## amorphous ZrO2 network, one H2 molecule, passing through a ring of 4 Zr and 4 O at one periodic cell's bottleneck, centred 0.64 Å from the nearest atom of the undisturbed structure, closest contact 1.90 Å between H of the gas and O of the glass
r2SCAN on r2SCAN+rVV10 geometries results
remark: not checked against measurements; a learned potential made the glass; bonds of the glass change; for the intact gas, which may also react with the glass
percolation barrier for permeation through the glass, measured from the free gas: 2.00 eV
activation energy for diffusion, from the most stable site to the top of the easiest path through the glass: 1.61 eV

## amorphous Si3N4, one He atom, at one cell's bottleneck, in a ring of 4 Si and 4 N atoms, centred 1.62 Å from the nearest atom of the undisturbed glass, closest contact He to Si 1.78 Å
r2SCAN on r2SCAN+rVV10 geometries results
remark: not checked against measurements; a learned potential made the glass
percolation barrier for permeation through the glass, measured from the free gas: 2.39 eV
activation energy for diffusion, from the most stable site to the top of the easiest path through the glass: 2.05 eV

## hydrogenated amorphous silicon nitride (a-SiN:H, 20 at.% H, Si44N62H26 supercell), one NO molecule, at the bottleneck of one simulation cell, in a ring of 8 Si and 8 N, centered 1.18 Å from the nearest atom of the unperturbed glass, shortest N–N contact 1.94 Å
rev-vdW-DF2 on r2SCAN+rVV10 geometries results
remark: not checked against measurements; the glass is a bond-switching model; the search can miss sites where the gas takes an electron or reacts; for the intact gas, which may also react with the glass; the gas is partly an ion, which semilocal DFT favours
percolation barrier for permeation through the glass, measured from the free gas: 1.35 eV
activation energy for diffusion, from the most stable site to the top of the easiest path through the glass: 1.44 eV

## densified SiO2 glass, one Kr atom
r2SCAN on r2SCAN+rVV10 geometries results
remark: not checked against measurements; the glass is a bond-switching model
median permeation barrier over 5 cells (highest point on the lowest-barrier path through the glass, relative to the free gas): 3.42 eV
median diffusion barrier over 5 cells (highest point on the lowest-barrier path through the glass, relative to the lowest-energy site): 2.86 eV

## OSG (SiCOH) with one methyl group per three Si atoms (modeled as Si30C10O55H30), one HF molecule, single-cell bottleneck, center-to-nearest-atom distance 1.54 Å in the pristine glass, closest approach 2.21 Å between H and O
PBE0-D3(BJ) on r2SCAN+rVV10 geometries results
remark: not checked against measurements; the glass is a bond-switching model
percolation barrier for permeation through the glass, measured from the free gas: -0.02 eV
activation energy for diffusion, from the most stable site to the top of the easiest path through the glass: 0.41 eV

## a-Si:H supercell of composition H12Si108 (hydrogen atomic fraction 10%), one NH3 molecule, one simulation cell's bottleneck, ring of 17 Si atoms, centered 0.81 Å from the closest atom of the pristine glass, closest contact H···H = 1.64 Å
r2SCAN+rVV10 results
remark: not checked against measurements; a learned potential made the glass; for the intact gas, which may also react with the glass
percolation barrier for permeation through the glass, measured from the free gas: 1.06 eV
activation energy for diffusion, from the most stable site to the top of the easiest path through the glass: 2.22 eV
ΔZPE (permeation barrier): 0.12 eV

## amorphous SiOC (9 at.% C, no H, modeled as Si42C10O64), one N2 molecule
rev-vdW-DF2 on r2SCAN+rVV10 geometries results
remark: not checked against measurements; the glass is a bond-switching model; for the intact gas, which may also react with the glass; in some cells the top is approximate, as no saddle converged
median permeation barrier over 5 cells (highest point on the lowest-barrier path through the glass, relative to the free gas): 0.78 eV
median diffusion barrier over 5 cells (highest point on the lowest-barrier path through the glass, relative to the lowest-energy site): 1.09 eV

## a-SiO_x with x = 1.75 (simulation cell: Si40O70), one Ar atom, passing through a ring of 8 Si and 7 O at one periodic cell's bottleneck, centred 2.54 Å from the nearest atom of the undisturbed structure, closest contact 2.77 Å between Ar of the gas and O of the glass
r2SCAN+rVV10 results
remark: not checked against measurements; the glass is a bond-switching model
percolation barrier for permeation through the glass, measured from the free gas: 0.46 eV
activation energy for diffusion, from the most stable site to the top of the easiest path through the glass: 0.74 eV
ΔZPE (permeation barrier): 0.02 eV

## Si28B6P4O75 glass (a borophosphosilicate with Si, B and P in the atomic proportions 14:3:2), one Ar atom, at one cell's bottleneck, in a ring of 5 Si, 1 B, 1 P and 7 O atoms, centred 2.24 Å from the nearest atom of the undisturbed glass, closest contact Ar to B 2.65 Å
r2SCAN+rVV10 results
remark: not checked against measurements; the glass is a bond-switching model
percolation barrier for permeation through the glass, measured from the free gas: 0.86 eV
activation energy for diffusion, from the most stable site to the top of the easiest path through the glass: 1.09 eV
ΔZPE (permeation barrier): 0.02 eV

## amorphous Si4O5N2 network, one CO2 molecule, bottleneck of one cell, ring = 6 Si + 1 N + 5 O, d(bottleneck center–nearest atom) = 1.97 Å in the unperturbed host, guest–host d_min = 2.43 Å for C···O
r2SCAN on r2SCAN+rVV10 geometries results
remark: not checked against measurements; a learned potential made the glass; for the intact gas, which may also react with the glass
percolation barrier for permeation through the glass, measured from the free gas: 1.81 eV
activation energy for diffusion, from the most stable site to the top of the easiest path through the glass: 1.99 eV

## PSG with a 1:8 P:Si atomic ratio (modeled as Si32P4O74), one triplet O2 molecule, at the bottleneck of a single glass model, ring made of 6 Si, 1 P and 7 O, centered 1.99 Å from the nearest atom of the undeformed glass, closest gas–glass pair O–O at 2.48 Å
rev-vdW-DF2 on r2SCAN+rVV10 geometries results
remark: not checked against measurements; the glass is a bond-switching model; the search can miss sites where the gas takes an electron or reacts
percolation barrier for permeation through the glass, measured from the free gas: 0.90 eV
activation energy for diffusion, from the most stable site to the top of the easiest path through the glass: 1.16 eV

## non-crystalline SiOCN with 11 atom % H (represented by Si40O40N18C10H14), one Ar atom
PBE0-D3(BJ) on r2SCAN+rVV10 geometries results
remark: not checked against measurements; the glass is a bond-switching model
median permeation barrier over 5 cells (highest point on the lowest-barrier path through the glass, relative to the free gas): 1.00 eV
median diffusion barrier over 5 cells (highest point on the lowest-barrier path through the glass, relative to the lowest-energy site): 1.27 eV

## a-SiC:H with 42 at.% H (modeled as Si40C44H60), one CO2 molecule, single-cell bottleneck, center-to-nearest-atom distance 1.73 Å in the pristine glass, closest approach 2.02 Å between O and H
r2SCAN+rVV10 results
remark: not checked against measurements; the glass is a bond-switching model; for the intact gas, which may also react with the glass
percolation barrier for permeation through the glass, measured from the free gas: 1.08 eV
activation energy for diffusion, from the most stable site to the top of the easiest path through the glass: 1.31 eV
ΔZPE (permeation barrier): 0.04 eV

## non-crystalline SiBCN with 8 atom % H (represented by Si28B24N54C8H10), one Ar atom, in the ring of 5 Si, 4 B, 1 C and 8 N atoms forming one cell's bottleneck, centered 1.71 Å from the closest atom of the undeformed glass, with a closest contact of 1.91 Å between Ar and H
r2SCAN on r2SCAN+rVV10 geometries results
remark: not checked against measurements; the glass is a bond-switching model
percolation barrier for permeation through the glass, measured from the free gas: 0.91 eV
activation energy for diffusion, from the most stable site to the top of the easiest path through the glass: 0.97 eV

## amorphous carbon-doped silicon oxide (SiCOH) with a methyl/Si molar ratio of two thirds (represented by Si27C18O45H54), one Ne atom, single-cell bottleneck, center-to-nearest-atom distance 1.88 Å in the pristine glass, closest approach 2.09 Å between Ne and H
PBE0-D3(BJ) on r2SCAN+rVV10 geometries results
remark: not checked against measurements; the glass is a bond-switching model
percolation barrier for permeation through the glass, measured from the free gas: 0.27 eV
activation energy for diffusion, from the most stable site to the top of the easiest path through the glass: 0.34 eV

## hydrogenated amorphous silicon carbonitride (SiCN:H) with 39% H (modelled as Si36N22C28H54), one CO molecule, at one cell's bottleneck, centred 2.1 Å from the nearest atom of the undisturbed glass, closest contact O to H 2.32 Å
r2SCAN+rVV10 results
remark: not checked against measurements; the glass is a bond-switching model; for the intact gas, which may also react with the glass
percolation barrier for permeation through the glass, measured from the free gas: 0.06 eV
activation energy for diffusion, from the most stable site to the top of the easiest path through the glass: 0.34 eV
ΔZPE (permeation barrier): 0.03 eV